Calculated properties

According to hybrid DFT (HSE06), PmBi$_{2}$ intermetallic [Pnma, orthorhombic] (remark: 4f levels left out) has a calculated bandgap energy of 0.00 eV. At the hybrid DFT (HSE06) level, chalcopyrite CuInSe2 [I-42d] shows a calculated bandgap energy of 0.75 eV. In experiments on it, the band gap is 1.0 eV. At the r2SCAN+rVV10 level, NaBa$_{3}$In intermetallic [Cmcm, orthorhombic] shows a total magnetic moment per atom of 0.00 μB per atom. At the r2SCANh level, Pb16CrTi15O48 [I4/mmm] (remark: the magnetic order is undecided) shows a maximum magnetic moment on an individual atom of 1.69 μB and a magnetisation μ$_{0M}$ of 0.02 T. At the hybrid DFT (HSE06) level, the strontium lead titanium oxide Sr$_{7}$PbTi$_{12}$O$_{32}$ [Cm, monoclinic] shows a total magnetic moment per atom of 0.00 μB per atom. According to r2SCAN+rVV10, the (0001) surface of Ge2Te3 [R-3m] has an electron work function of 5.00 eV. At the DFT (r2SCAN) level, the ($\bar{1}$ 1 2) surface plane of platinum boride Pt$_{13}$B$_{2}$ [P$\bar{1}$, triclinic] shows an electron work function of 5.35 eV. At the DFT (r2SCAN) level, the (3 0 1) surface plane of niobium palladium phosphide Nb$_{5}$Pd$_{4}$P$_{4}$ [I4/m, tetragonal] shows an electron work function of 4.37 eV. According to DFT (r2SCAN), kesterite-type SnMgCu$_{2}$S$_{4}$ has a density of 4.02 g cm⁻³, an energy above the lowest-energy combination of other phases of 20 meV per atom and an E$_{coh}$ per atom of 3.79 eV atom⁻¹. At the DFT (r2SCAN) level, the (1 1 0) surface plane of rhodium tin tungsten oxide RhSn$_{7}$W$_{8}$O$_{32}$ [C2, monoclinic] shows a specific surface energy of 0.43 J m⁻². According to DFT-PBEsol, the (10$\bar{1}$2) surface plane of NiAs-type TiAs has an electron work function of 4.12 eV. At the an estimate of Ce³⁺'s light (r2SCAN+U ΔSCF and a learned potential's force constants, scaled to measurement) level, the barium yttrium gallium oxide Ba$_{6}$Y$_{2}$Ga$_{4}$O$_{15}$ [P2/c, monoclinic] shows an estimated Ce³⁺ 5d–4f photoluminescence (PL) energy of 2.59 eV.